With PBEsol+DMFT, we obtain for wolframite-type NiMoO4 a largest lasting moment of a d shell in the paramagnet of 1.837 μB and a largest instantaneous moment of a d shell of 1.887 μB.
Calculations on tetragonal FeRhO4 (I41md, No. 109) with r2SCAN meta-GGA (remark: doubtful) yield an energy of formation of -1.15 eV per atom.
Calculations on tetragonal TiCo4Ge3 (I4/mmm, No. 139) with DFT (PBEsol) yield a volume of 11.9 Å³ per atom.
Calculations on orthorhombic SrYCuS2Se (Cmcm, No. 63) with AK13 yield a mean electron mass of 0.85 electron masses.